Simulation summary

With HSE06, we obtain for Ga on Al's site next to Hf on Al's site in wurtzite AlN [P63mc] (in its lowest form at each charge) (remark: not checked against measurements) a transition level above the valence band top at a hydrostatic volume change of -1.5% (+1/0) of 4.961 eV, a transition level above the valence band top at a hydrostatic volume change of +1.5% (+1/0) of 4.896 eV, a transition level above the valence band top at -2% biaxial strain in the (001) plane (+1/0) of 5.089 eV, a transition level above the valence band top at -1% strain under uniaxial stress along [100] in the most favourable orientation (+1/0) of 4.956 eV and a transition level above the valence band top at +1% strain under uniaxial stress along [100] in the most favourable orientation (+1/0) of 4.889 eV.

With HSE06, we obtain for B on Si's site next to O on N's site in Si2N2O [Cmc21] (in its lowest form at each charge) (remark: the pair may not be bound; not checked against measurements) a transition level above the valence band top at a hydrostatic volume change of -1.5% (0/-2) of 5.748 eV, a transition level above the valence band top at a hydrostatic volume change of +1.5% (0/-2) of 5.641 eV, a transition level above the valence band top at +2% biaxial strain in the (001) plane (0/-2) of 5.473 eV, a transition level above the valence band top at -1% strain under uniaxial stress along [100] (0/-2) of 5.729 eV and a transition level above the valence band top at +1% strain under uniaxial stress along [100] (0/-2) of 5.643 eV.

With HSE06, we obtain for Hf_Si-V_N in β-Si3N4 (ground-state configuration in each charge state) (remark: the supercell may bias an open shell's anisotropy; not checked against measurements) a transition level above the valence band top at a hydrostatic volume change of -1.5% (+1/0) of 2.191 eV, a transition level above the valence band top at a hydrostatic volume change of +1.5% (+1/0) of 2.120 eV, a transition level above the valence band top at -2% biaxial strain in the (001) plane (+1/0) of 2.261 eV, a transition level above the valence band top at +2% biaxial strain in the (001) plane (+1/0) of 2.059 eV, a transition level above the valence band top at -1% strain under uniaxial stress along [100] in the most favourable orientation (+1/0) of 2.225 eV and a transition level above the valence band top at +1% strain under uniaxial stress along [100] in the most favourable orientation (+1/0) of 2.201 eV.

With HSE06, we obtain for substitutional B on the Si site paired with substitutional vanadium on the Si site in 4H-SiC (ground-state configuration in each charge state) (remark: the pair may not be bound; not checked against measurements) a transition level above the valence band top at a hydrostatic volume change of -1.5% (-1/-2) of 2.538 eV, a transition level above the valence band top at a hydrostatic volume change of +1.5% (-1/-2) of 2.416 eV, a transition level above the valence band top at -2% biaxial strain in the (001) plane (-1/-2) of 2.557 eV, a transition level above the valence band top at +2% biaxial strain in the (001) plane (-1/-2) of 2.230 eV, a transition level above the valence band top at -1% strain under uniaxial stress along [100] in the most favourable orientation (-1/-2) of 2.453 eV and a transition level above the valence band top at +1% strain under uniaxial stress along [100] in the most favourable orientation (-1/-2) of 2.419 eV.

Calculations on Ba_Hf-Nb_Hf in m-HfO2 (ground-state configuration in each charge state) with HSE06 (remark: the supercell may bias an open shell's anisotropy; not checked against measurements) yield a transition level above the valence band top at a hydrostatic volume change of -1.5% (-1/-2) of 4.293 eV, a transition level above the valence band top at a hydrostatic volume change of +1.5% (-1/-2) of 4.248 eV, a transition level above the valence band top at +2% biaxial strain in the (001) plane (-1/-2) of 4.163 eV, a transition level above the valence band top at -1% strain under uniaxial stress along [100] (-1/-2) of 4.303 eV and a transition level above the valence band top at +1% strain under uniaxial stress along [100] (-1/-2) of 4.222 eV.

With HSE06, we obtain for Cl_O-Nb_Zr in monoclinic ZrO2 (ground-state configuration in each charge state) (remark: the supercell may bias an open shell's anisotropy; not checked against measurements) a transition level above the valence band top at a hydrostatic volume change of -1.5% (+1/0) of 4.004 eV, a transition level above the valence band top at a hydrostatic volume change of +1.5% (+1/0) of 3.957 eV, a transition level above the valence band top at -2% biaxial strain in the (001) plane (+1/0) of 4.118 eV, a transition level above the valence band top at +2% biaxial strain in the (001) plane (+1/0) of 3.902 eV, a transition level above the valence band top at -1% strain under uniaxial stress along [100] (+1/0) of 4.009 eV and a transition level above the valence band top at +1% strain under uniaxial stress along [100] (+1/0) of 3.932 eV.

Calculations on Ta_Hf-V_O in ordered Hf0.5Zr0.5O2 [Pc] (ordered alloy, lowest-energy configuration for each charge state) with HSE06 (remark: its two charges lie on unlike sites or axes; not checked against measurements) yield a transition level above the valence band top at a hydrostatic volume change of -1.5% (+3/+1) of 3.497 eV, a transition level above the valence band top at a hydrostatic volume change of +1.5% (+3/+1) of 3.609 eV, a transition level above the valence band top at -2% biaxial strain in the (001) plane (+3/+1) of 3.419 eV, a transition level above the valence band top at +2% biaxial strain in the (001) plane (+3/+1) of 3.694 eV, a transition level above the valence band top at -1% strain under uniaxial stress along [100] (+3/+1) of 3.522 eV and a transition level above the valence band top at +1% strain under uniaxial stress along [100] (+3/+1) of 3.586 eV.

With HSE06, we obtain for the Sb_Al defect in rhombohedral perovskite LaAlO3 (ground-state configuration in each charge state) (remark: rough, as the host's stress is far from linear; not checked against measurements) a transition level above the valence band top at a hydrostatic volume change of -1.5% (+2/0) of 4.525 eV, a transition level above the valence band top at a hydrostatic volume change of +1.5% (+2/0) of 4.305 eV and a transition level above the valence band top at +2% biaxial strain in the (001) plane (+2/0) of 3.927 eV.

With HSE06, we obtain for Si_Ga-V_Ga in zinc-blende GaAs (ground-state configuration in each charge state) a transition level above the valence band top at a hydrostatic volume change of -1.5% (-1/-2) of 0.509 eV, a transition level above the valence band top at a hydrostatic volume change of +1.5% (-1/-2) of 0.525 eV, a transition level above the valence band top at +2% biaxial strain in the (001) plane in the most favourable orientation (-1/-2) of 0.401 eV, a transition level above the valence band top at -1% strain under uniaxial stress along [110] in the most favourable orientation (-1/-2) of 0.484 eV and a transition level above the valence band top at +1% strain under uniaxial stress along [110] in the most favourable orientation (-1/-2) of 0.501 eV.

With HSE06, we obtain for P_Si-P_Si in O4 Si1 Zr1 [I41/amd] (ground-state configuration in each charge state) (remark: the pair may not be bound; not checked against measurements) a transition level above the valence band top at a hydrostatic volume change of -1.5% (0/-2) of 5.931 eV, a transition level above the valence band top at a hydrostatic volume change of +1.5% (0/-2) of 5.771 eV, a transition level above the valence band top at -2% biaxial strain in the (001) plane (0/-2) of 5.888 eV, a transition level above the valence band top at +2% biaxial strain in the (001) plane (0/-2) of 5.802 eV, a transition level above the valence band top at -1% strain under uniaxial stress along [100] in the most favourable orientation (0/-2) of 5.858 eV and a transition level above the valence band top at +1% strain under uniaxial stress along [100] in the most favourable orientation (0/-2) of 5.843 eV.

Calculations on B_Mg-Na_Mg in B1 MgO (ground-state configuration in each charge state) with HSE06 (remark: the supercell may bias an open shell's anisotropy; not checked against measurements) yield a transition level above the valence band top at a hydrostatic volume change of -1.5% (0/-1) of 6.336 eV, a transition level above the valence band top at a hydrostatic volume change of +1.5% (0/-1) of 6.321 eV, a transition level above the valence band top at -2% biaxial strain in the (001) plane in the most favourable orientation (0/-1) of 6.313 eV, a transition level above the valence band top at -1% strain under uniaxial stress along [110] in the most favourable orientation (0/-1) of 6.298 eV and a transition level above the valence band top at +1% strain under uniaxial stress along [110] in the most favourable orientation (0/-1) of 6.270 eV.

Calculations on Fe_Ga-S_N in wurtzite GaN [P63mc] (ground-state configuration in each charge state) with HSE06 (remark: not checked against measurements) yield a transition level above the valence band top at a hydrostatic volume change of -1.5% (+1/0) of 1.892 eV, a transition level above the valence band top at a hydrostatic volume change of +1.5% (+1/0) of 1.863 eV, a transition level above the valence band top at -2% biaxial strain in the (001) plane (+1/0) of 1.834 eV, a transition level above the valence band top at +2% biaxial strain in the (001) plane (+1/0) of 1.765 eV, a transition level above the valence band top at -1% strain under uniaxial stress along [100] in the most favourable orientation (+1/0) of 1.829 eV and a transition level above the valence band top at +1% strain under uniaxial stress along [100] in the most favourable orientation (+1/0) of 1.839 eV.

With HSE06, we obtain for Pt_Si-Te_Si in diamond cubic Si [Fd-3m] (ground-state configuration in each charge state) a transition level above the valence band top at a hydrostatic volume change of -1.5% (+2/+1) of 0.267 eV, a transition level above the valence band top at a hydrostatic volume change of +1.5% (+2/+1) of 0.268 eV, a transition level above the valence band top at -2% biaxial strain in the (001) plane in the most favourable orientation (+2/+1) of 0.110 eV, a transition level above the valence band top at +2% biaxial strain in the (001) plane in the most favourable orientation (+2/+1) of 0.020 eV, a transition level above the valence band top at -1% strain under uniaxial stress along [110] in the most favourable orientation (+2/+1) of 0.163 eV and a transition level above the valence band top at +1% strain under uniaxial stress along [110] in the most favourable orientation (+2/+1) of 0.245 eV.